{"formula": "AlB₂P₃", "sg": "P3m1", "case": "Si at the Al position, substitution level 1/4", "xc": "PBE", "lattice constant a [Å]": 3.387, "lattice constant c [Å]": 8.636, "mean distance from the doped site to its 4 nearest neighbours [Å]": 2.238, "change in volume per atom [%]": -1.759}